DFT results

Formula & Space group & Case & Functional & Remark & Result & lab value \\
\hline
non-crystalline Al2O3 carrying 7.2 OH per nm² of surface & - & C atom (in C2H4O; bonded to H, O and C, and to O of the surface) of reacted MeCHO (bonded to the surface, from which H2O came loose), surface coverage 0.90 nm⁻² & r²SCAN on r²SCAN+rVV10 geometries & one small patch, and a learned potential made the glass; the surface is metastable, as it has a lower form; other products may be lower & Q_Bader of C (ground state) 1.05 e; atoms-in-molecules (AIM) charge on C with the core vacancy present and its charge counted -0.08 e; adsorbate's uptake of Bader electrons in response to core ionisation (overstates the charge transfer) 0.69 & - \\
tetragonal rutile SnO2 & - & H–vacancy complex (H_i–V_O), charge +1, C2v symmetry, local vibrational mode: the highest of 3 & PBEsol at r²SCAN's lattice & the H fills the vacancy & harmonic vibrational frequency 1061 1/cm & - \\
clean Ru(0001) surface & - & surface Ru atom (bonded to H and 9 Ru; level with the adsorbate-free surface's top heavy atom; one of 2 alike) beside the adsorbed product of the step Me* → CH2* + H* (earlier: Me is adsorbed alone), surface coverage 0.99 nm⁻² & r²SCAN on r²SCAN+rVV10 geometries & the product may have lower forms & Q_Bader of Ru (ground state) 0.01 e; atoms-in-molecules (AIM) charge on Ru with the core vacancy present and its charge counted -0.27 e & - \\
methylated amorphous SiO2 with 2.8 × 10¹⁴ Si-CH3/cm² and 1.4 × 10¹⁴ OH/cm² (SiOCH model) & - & reaction OH* + EtOH → OEt* + H2O (EtOH = ethanol), surface cell area 1.45 nm² & ωB97M-V//r²SCAN+rVV10 with a CCSD(T) cluster correction & r2SCAN+rVV10 missed its lab check on barriers; one patch of a glass that a learned potential made; the slab may have a lower form & ETS − E(separated reactants) 0.63 eV & - \\
low-density amorphous InGaZnO4 (5.53 g/cm³) & - & O atom (bonded to 2 In, 1 Ga and 1 Zn; 2.73 Å from the defect) at interstitial H (charge +1; as a hydroxyl; nearest metals Zn at 2.4 Å, Zn at 2.4 Å, Zn at 2.4 Å, Ga at 2.4 Å and In at 2.7 Å) & DFT-r2SCAN & not checked against measurements; a learned potential made the glass; without the cell's charged background, about 0.2 eV higher per unit of positive charge; with the core hole its sign may differ & ΔEB(O 1s, initial state) with respect to the pristine-film O average 0.73 eV; initial-state oxygen 1s core-electron binding energy minus that of the same atom without the defect 0.04 eV & - \\
hexagonal Pd2Si & P-62m, #189 & Pd-site vacancy (V_Pd) & r²SCAN + transition-state theory with r²SCAN vibrations & this method missed its lab check on diffusion in compounds; the vibrations may not be converged with the k-points; the crystal distorts easily, so it may depend on the cell; may be far off, as the crystal is nearly unstable; an unusually small prefactor, for which the harmonic approximation is untested & lg D of the defect itself, ⊥ c, 300 °C, D in cm² s⁻¹ -13.1 & - \\
electron-impact ion-pair formation from gas-phase SiHFI giving SiHF⁺ and I⁻ & - & - & CCSD(T)//ωB97X-D3(BJ) & not checked against measurements & reaction threshold energy from thermochemistry at 0 K 8.35 eV & - \\
the reaction Ti(N(CH3)2)4* → Ti(CH3NCH2)(N(CH3)2)3* + H* on Al-terminated γ-TiAl(110) & - & - & RPBE//rev-vdW-DF2 & this method puts whole depositions too far uphill & ΔE_rxn (species adsorbed separately) 0.42 eV & - \\
diamond cubic Si & Fd-3m, #227 & Mn in an interstitial position (Mn_i), total magnetization (μB): 4 for q = +1, 3 for q = 0 & DFT-HSE06 & - & donor level (1+/0) above Ev 0.97 eV; donor level (1+/0) below Ec 0.17 eV & Si (Fd-3m): defect level above the valence band 0.75 eV (for Mn, donor (0/+), interstitial), defect level below the conduction band 0.42 eV (for Mn, donor, interstitial) \\
rutile TiO2 with 2 Y for Ti and 1 O vacancy in 8 formula units & - & lowest arrangement found, (101) film clamped to the lattice of IrO2, space group P1 & HSE06 on r²SCAN+rVV10 geometries & not checked against measurements; the rutile cell is partly reconstructed & calculated band gap 4.24 eV & - \\
NiAl(110) (clean surface) & - & surface Al atom (bonded to 6 Ni and 2 Al, and to N of the adsorbate; 0.2 Å above the adsorbate-free surface's top heavy atom) beside intact adsorbed N2H4, surface coverage 1.08 nm⁻² & PBEsol ΔSCF on r²SCAN+rVV10 geometries & its lab check passed, but had no case like this; its calibration, in a metal, may not carry over & Al 2p3/2 core-level binding energy relative to EF (calibrated against one experimental peak) 72.70 eV & - \\
gas-phase reaction GaF3(NMe3) → GaF3 + NMe3 & - & - & CCSD(T)//PBE0-D3(BJ) & - & ΔH_diss(298 K) of the bond 189.7 kJ mol⁻¹ & - \\
organosilicate glass (SiCOH) with CH3/Si = 1 (Si22C22O33H66 model) & - & one CH4 molecule & PBE0-D3(BJ) on r²SCAN+rVV10 geometries & not checked against measurements; the glass is a bond-switching model & solution energy E_sol at the lowest-energy site (gas-phase reference, negative = bound, median over 5 simulation cells) -0.25 eV & - \\
reaction Hf(NH2)(g) + e⁻ → Hf⁺(g) + NH2⁻(g) + e⁻ & - & - & B2GP-PLYP-D3(BJ)//ωB97X-D3(BJ) & not checked against measurements; an atom's spin-orbit lowering may be too small & reaction threshold energy from thermochemistry at 0 K 10.27 eV & - \\
in-plane O_Te + V_Te pair in a suspended 2H-MoTe2 monolayer & - & - & r²SCAN+rVV10 & such values missed their lab check & donor level (1+/0) above Ev -0.25 eV; donor level (1+/0) below Ec 1.42 eV; vacuum-aligned ε(+1/0) -5.33 eV; acceptor level (0/1−) above Ev 0.89 eV; acceptor level (0/1−) below Ec 0.28 eV; vacuum-aligned ε(0/-1) -4.18 eV & - \\
electron-induced fragmentation of gas-phase BeF into F⁺, a neutral beryllium atom and 2 outgoing electrons & - & - & r²SCAN-D4//ωB97X-D3(BJ) & not checked against measurements & reaction threshold energy from thermochemistry at 0 K 23.63 eV & - \\
surface-fluorinated bixbyite In2O3(111) (F coverage: 3.4 atoms/nm²) & - & reaction In* + F* + Hhfac(g) → In(hfac)* + HF(g) at a top In atom (originally bonded to 3 O and 3 F), 1.78 nm² supercell & rev-vdW-DF2//r²SCAN+rVV10 & not checked against measurements; a state may be metastable & reaction energy ΔE for taking up the ligand 0.26 eV & - \\
fluorinated (-111) surface of monoclinic ZrO2 with 18.0 F atoms per nm² & - & reaction Zr* + 4 F* + pyridine(g) → Zr vacancy + ZrF4(py)(g) (py = pyridine) at a top Zr atom (originally bonded to already come out onto the surface, 6.4 Å from its site, and has 6 F), on a reconstructed surface, cell area 1.33 nm² & HSE06-D3(BJ)//r²SCAN+rVV10 & not checked against measurements; the surface has many rebuilt forms, and lower ones may exist; the surface is metastable, as it has a lower form & overall reaction energy per removed atom 1.39 eV & - \\
zinc-blende ZnSe & - & Y on the Zn site (Y_Zn) & DD-RSH-CAM & - & nearest-neighbour Y–Se distance, charge state +1 2.66 angstrom; Y off-site displacement, q = +1 0.12 angstrom & - \\
β-Si3N4(0001) with 6.0 OH and 6.0 NH per nm² & - & reaction C3H9Si* + H2 → C3H10Si + H* at a full inhibitor layer of (dimethylamino)trimethylsilane (bound by SiMe3(NMe2) + H* → SiC3H9* + C2H7N; 2.0 per nm²), 1.50 nm² cell, gas at 10 Pa & transition-state theory on HSE06-D3(BJ)//r²SCAN+rVV10 & r2SCAN+rVV10 missed its lab check on layers' densities and losses; the slab has a lower form & Arrhenius activation energy for reaction from the adsorbed state (250 °C) 2.64 eV; log10[k(250 °C)/s⁻¹] for the adsorbed precursor state reacting -16.0; log10 of the reverse rate constant in s⁻¹ at 250 °C -3.0; kB T² d ln k_des/dT for the gaseous product at 250 °C 0.39 eV; log10 of the rate coefficient for desorption of the gaseous product in s⁻¹ at 250 °C 12.0; log10 of the fraction of impinging molecules that react at 250 °C -28.0 & - \\
a-InGaO (In:Ga = 2:1) & - & metal with a share of the trapped electrons at interstitial H (charge -1; with two electrons trapped on metals) & r²SCAN ΔSCF & not checked against measurements; a learned potential made the glass; without the cell's charged background, about 0.2 eV higher per unit of positive charge; some sites may ionize in a larger cell; some sites aren't minima in HSE06; some sites include a lasting rearrangement of the glass; most sites are probably less stable than at charge +1 & In 3d binding energy minus its mean value in the defect-free film (averaged over 11 In sites) -0.43 eV; lowest In 3d binding energy shift among 11 In sites with respect to the In average in the defect-free film -0.97 eV; highest indium 3d binding-energy shift among the 11 sites occupied by indium, with that element's mean in the defect-free film taken as zero -0.09 eV & - \\
LaNiAsO & P4/nmm & r2SCAN structure & DFT-PBEsol & - & mean Fermi velocity vF 4.87 ×10⁵ m/s & - \\
V_O+2H complex in a-InZnO (In:Zn = 1:3) & - & 7 sites able to capture electrons sampled, EF − E_CBM = 0 & DFT-r2SCAN & a learned potential made the glass; not checked against measurements & site fraction with stable q = +2 100 % & - \\
cubic Al & Fm-3m, #225 & uniaxial tension along [111] superimposed on a constant hydrostatic pressure of 4 GPa, other stress components relaxed, stress and strain relative to the hydrostatic state & DFT-r2SCAN & past the first instability in r2SCAN & volumetric strain at a tensile strain of 17.5% 11.0 %; volumetric strain at a tensile strain of 20% 12.9 %; volumetric strain at a tensile strain of 22.5% 14.8 %; volumetric strain at a tensile strain of 25% 16.7 %; volumetric strain at a tensile strain of 27.5% 18.7 %; volumetric strain at a tensile strain of 30% 20.6 % & - \\
tungstenite (WS2) & P63/mmc, #194 & Cl on the S site (Cl_S), using elemental reference phases for the atomic chemical potentials & rev-vdW-DF2 with HSE06 band edges & not checked against measurements & formation energy (EF = Eg/2) 1.19 eV; favored charge state for the Fermi level at the gap center 1 e & - \\
oxygen vacancy near the a-Al2O3/a-InGa3Zn2O8 interface & - & mixed Ga/In/Zn coordination (1/2/1), 6.3 Å inside a-InGa3Zn2O8 from interface 1, EF at the top of the a-InGa3Zn2O8 valence band, μ set by molecular O2 & HISS & one site in one model; not checked against measurements & defect formation energy in charge state 0 3.82 eV & - \\
cubic RuAl & Pm-3m, #221 & suspended 1.33 nm diameter [111]-oriented nanowire, Al27Ru27 per period, 54 atoms in total & PBEsol on rescaled r²SCAN geometries & functionals differ widely on its moments & density of states at the Fermi level 1.07 states/(eV atom) & - \\
the reaction CHCHCHCHCCHO* → CCHCHCHCCHO* + H* on Ir(211) & - & - & r²SCAN+rVV10//rev-vdW-DF2 & not checked against measurements & ΔE_rxn (species adsorbed separately) 0.01 eV & - \\
one Pt atom on free-standing pristine monolayer 1H-MoS2, at 4% biaxial tension & - & - & rev-vdW-DF2 on r²SCAN+rVV10 geometries & the same calculation in r2SCAN+rVV10 missed its lab check & binding strength at the deepest site, measured from the isolated atom (positive if bound) 3.36 eV; transition-state energy relative to the isolated atom, for passage through the sheet -1.20 eV & - \\
the gas-phase reaction MoCl5 + SiH4 → MoHCl4 + SiH3Cl & - & - & transition-state theory on CCSD(T)//PBE0-D3(BJ) & not checked against measurements & lg(k′/s⁻¹) at 200 °C and 100 Pa coreactant partial pressure, pseudo-first-order -3.2; lg(k′/s⁻¹) at 300 °C and 100 Pa coreactant partial pressure, pseudo-first-order -2.2; lg(k′/s⁻¹) at 400 °C and 100 Pa coreactant partial pressure, pseudo-first-order -1.4 & - \\
Mo & Im-3m & free-standing 2.9 nm thick (110) film, 13 atomic layers, with 7.1 N atoms/nm² adsorbed in an ordered layer on the top face, 300 K, current along [1-1-1] & RPBE on rescaled r²SCAN geometries & not checked against measurements & width-normalized ballistic conductance at ΔEF = -0.2 eV 36.8 G₀/nm; width-normalized ballistic conductance at ΔEF = -0.1 eV 37.1 G₀/nm; width-normalized ballistic conductance at ΔEF = +0.1 eV 36.9 G₀/nm; width-normalized ballistic conductance at ΔEF = +0.2 eV 41.0 G₀/nm & - \\
monoclinic HfO2 & P21/c & Mg on Hf's site next to interstitial Cu, in its lowest form at each charge & DFT-HSE06 & not checked against measurements & change in defect formation energy at -1.5% volumetric strain under hydrostatic deformation, charge state -1, Fermi level at the VBM 108 meV; change in defect formation energy at +1.5% volumetric strain under hydrostatic deformation, charge state -1, Fermi level at the VBM -99 meV; ΔE_form (-2% biaxial strain, (001) plane, q = -1, EF at VBM) 169 meV; ΔE_form (+2% biaxial strain, (001) plane, q = -1, EF at VBM) -162 meV; ΔEf (q = -1, EF = E_VBM) at -1% strain under uniaxial stress along [100] 73 meV; ΔEf (q = -1, EF = E_VBM) at +1% strain under uniaxial stress along [100] -71 meV & - \\